| formula | symmetry | system | functional | result |
|---|---|---|---|---|
| K₃F₂Br | Immm | Se_Br center, 1 in 5 | HSE | a-axis lattice constant 4.310 Å; lattice constant b 5.312 Å; lattice parameter c 13.65 Å; ⟨dNN⟩ (dopant site, 8-fold coordination) 3.490 Å; per-atom volume change ΔV/V0 0.441 % |
| Ca₂ScSbO₆ | P2₁/c | As_Sb center, 1 in 4 | r²SCAN | a-axis lattice constant 5.464 Å; lattice constant b 5.599 Å; lattice parameter c 9.522 Å; ⟨dNN⟩ (dopant site, 6-fold coordination) 1.864 Å; per-atom volume change ΔV/V0 -1.891 % |